formula; functional; result
GaP doped with Mg to 1×10¹³ cm⁻³ at a strain of +0.6%; VASP (PBEsol); "dopant binding energy EB 42.7 meV; square root of the mean-square radius 2.61 nm"
Cd-doped InP (1×10¹⁵ cm⁻³) under +0.6% strain; effective-mass theory with HSE06 parameters and dopant level; dopant binding energy EB 39.5 meV